DFT results

| Crystal | System | Functional | Remark | Result |
|---|---|---|---|---|
| amorphous In-Ga-Zn oxide (In:Ga:Zn = 1:4:1) | O atom (bonded to 1 In and 2 Ga at 1.87 to 2.12 Å), defect-free, quenched sample 6 | r2SCAN meta-GGA | such values missed their lab check; a learned potential made the glass | C_Q(¹⁷O) 4.79 MHz; electric field gradient asymmetry parameter 0.31 |
| SiC (polytype 4H, P63mc) with 3.8×10²⁰ cm⁻³ of Te impurities at 0.781% occupancy of the C sublattice | neutral dopants in a periodic cell, on a hexagonal site adjacent to 4 Si, pure-host r2SCAN lattice, site symmetry m, spin-orbit coupling excluded | LAK on r2SCAN geometries | not checked against measurements; another form is close in energy, and other methods may prefer it; other states lie between the host-like edges | calculated shift in bandgap energy from the undoped to the doped crystal (host-like band edges) -0.004 eV |
| a-In–Ga–Zn–O with cation ratio In:Ga:Zn = 1:1:2 | O atom (bonded to 1 In and 2 Zn; 2.90 Å from the defect) at an O vacancy (charge 0; the missing O was bonded to 2 Ga and 1 Zn; nearest metals Ga at 1.5 Å, Ga at 1.7 Å, Zn at 2.0 Å, Zn at 3.5 Å and Ga at 3.6 Å) | HSE06 on r2SCAN geometries | such values missed their lab check; a learned potential made the glass | C_Q(¹⁷O) 3.77 MHz |
| Si dangling bond (backed by three N) after S addition, near the interface of Si3N4 on the polar faces of GaN | Si3N4/GaN interface #2 (N-polar, (000-1)), 1.0 Å on the amorphous Si3N4 side | HISS | one site in one model; shallow levels aren't counted; a lower structure may be missing; the passivant also bonds to other atoms; its rebonding leaves an atom further out short of a bond | preferred charge state in the p-type limit (Fermi level at the GaN VBM) 1 e; q(EF = E_CBM), GaN -1 e |
| amorphous In-Zn mixed oxide with a molar In-to-Zn ratio of 1:3 | O atom (bonded to 1 In and 3 Zn; 3.20 Å from the defect) at interstitial H (charge -1; as H on metal; nearest metals Zn at 1.6 Å, Zn at 2.4 Å, Zn at 2.4 Å, Zn at 2.7 Å and Zn at 3.2 Å) | r2SCAN meta-GGA | not checked against measurements; a learned potential made the glass; usually not the lowest form at this charge; includes a lasting rearrangement of the glass; without the cell's charged background, about 0.2 eV higher per unit of positive charge; with the core hole its sign may differ | O 1s binding energy shift in the initial-state approximation, relative to the O mean in the pristine film 0.41 eV; initial-state O 1s core-level binding energy shift relative to the same atom in the defect-free structure 0.24 eV |
| MgZnO2 (Pmc21) with 12.5% of the Mg sites occupied by Mo (2.6×10²¹ cm⁻³) | ordered alloy, periodic array of neutral dopants, at the undoped r2SCAN lattice, site symmetry 1, no spin-orbit coupling | HSE06 on r2SCAN geometries | not checked against measurements; the host is distorted throughout the cell; another form is close in energy, and other methods may prefer it | majority-channel Mo d-level centroid in the conduction band, E − E_VBM 5.67 eV; bottom of the majority-spin Mo d level in the conduction band, above the valence band edge 5.02 eV; top of the Mo d level for majority spin inside the conduction band, VBM-referenced 7.13 eV; occupation of the Mo d level in the conduction band in the majority-spin channel 0.0 %; molybdenum share of the majority-spin Mo d band in the conduction band 55 % |
| fluorosilicate glass (SiOF) with 7% F (modelled as Si36F8O68) | reaction Si-O + H2S → Si-SH + H-O of one molecule with one Si-O bond, at one 1.63 Å bond picked for a low transition state, with the attacked Si bonded to 4 O, and the leaving O to 2 Si at an angle of 132° to the bond | transition-state theory on r2SCAN+rVV10 | not checked against measurements; the glass is a bond-switching model; may be several orders of magnitude too high; the highest of 2 saddles; rough, as the saddle's unstable mode wasn't resolved; no tunnelling or back reaction | base-10 logarithm of the unimolecular rate constant in s⁻¹ for reaction of the pre-reactive complex at 25 °C -19.4; lg r at 25 °C (reaction frequency r per bond in s⁻¹, gas uptake equilibrated at 1 bar) -19.4 |
| amorphous In-Ga mixed oxide with a molar In-to-Ga ratio of 1:1 | O atom (bonded to 2 In and 1 Ga; to 3 In and 1 Ga without the defect; 2.89 Å from the defect) at an O vacancy holding one H (charge -1; as H on metal; the missing O was bonded to 1 In and 2 Ga; nearest metals Ga at 1.7 Å, In at 2.0 Å, Ga at 3.0 Å, Ga at 3.5 Å and Ga at 3.5 Å) | r2SCAN meta-GGA | such values missed their lab check; a learned potential made the glass; it may ionize in a larger cell; metals trap two of the electrons, and in HSE06 such forms are almost never as stable as charge +1; includes a lasting rearrangement of the glass | C_Q(¹⁷O) 4.42 MHz; electric field gradient asymmetry parameter 0.66 |